Computed values

missing Si atom close to the SiO2/Si(111) heterointerface, 8.0 Å into the Si from interface 1, at a site bonded to 4 Si
functional: HSE
remark: one site in one model; this method missed its lab check
isotropic Si-29 hyperfine coupling of the atom with the most spin (charge state -1): -417.5 MHz

V_C near the SiO2/4H-SiC(1-100) interface, 5.6 Å into the 4H-SiC from interface 2, at a site bonded to 4 Si
functional: HSE
remark: one site in one model; this method missed its lab check
isotropic Si-29 hyperfine coupling of the atom with the most spin (charge state -1): -313.7 MHz

a Si vacancy with added H near the interface of Si2N2O on Si(001), 3.5 Å into the Si from interface 1
functional: HSE
remark: one site in one model; this method missed its lab check
isotropic Si-29 hyperfine coupling of the atom with the most spin (charge state -2): -508.0 MHz